r2SCAN predicts that Al2Ni5Co in I4/mmm has a mean density of states in a window of roughly ±0.4 eV centred on E_F of 0.673 states/eV per atom, a degree of spin polarisation around E_F of -59.43 %, a frequency of the highest optical mode at Γ in the computed cell of 367.8 1/cm, a maximum local spin moment of 1.689 Bohr magnetons and a Ni3Al–Co3Al mixing energy (Pm-3m endmembers as reference) of 18.62 meV per atom. PBEsol predicts that Ir2CoScB2 in Cccm has a mean density of states in a window of roughly ±0.4 eV centred on E_F of 0.458 states/eV per atom, an arithmetic mean of the Voigt and Reuss shear moduli of 127.1 GPa, an aggregate Young's modulus Y (VRH) of 328.2 GPa, a frequency of the highest optical mode at Γ in the computed cell of 819.4 1/cm, a VRH Poisson's ratio of 0.291 and a longitudinal wave velocity of the polycrystalline aggregate of 6.030 km/s. mBEEF gives Ti4O in Pm-3m a mean density of states in a window of roughly ±0.4 eV centred on E_F of 0.796 states/eV per atom. r²SCAN+D3(BJ) gives Au3PO4 in P-3m1 a mean density of states in a window of roughly ±0.4 eV centred on E_F of 0.506 states/eV per atom.